Cu substitutional at the Mo site of freestanding single-layer 2H-MoS2 / HSE06 hybrid DFT (remark: such sites, shapes and spins missed their lab check) / minimum Cu–S distance for defect charge +1 2.31 angstrom / atomic charge of Cu by Bader partitioning, total charge +1 0.62 e / M_tot (spin only, q = 0) 5 μB / minimum Cu–S distance for defect charge 0 2.40 angstrom / atomic charge of Cu by Bader partitioning, total charge 0 0.66 e / M_tot (spin only, q = -1) 4 μB
2H-S2W (space group #194), W-site Cu / DD-RSH-CAM / d_NN(Cu–S) at q = 0 2.32 angstrom / off-center displacement of Cu (charge state 0) 0.34 angstrom / d_NN(Cu–S) at q = -1 2.34 angstrom / off-center displacement of Cu (charge state -1) 0.37 angstrom / d_NN(Cu–S) at q = -2 2.31 angstrom / off-center displacement of Cu (charge state -2) 0.32 angstrom
1T-HfS2 (space group P-3m1), interstitial Cu / r2SCAN+rVV10 / d_NN(Cu–S) at q = +1 2.25 angstrom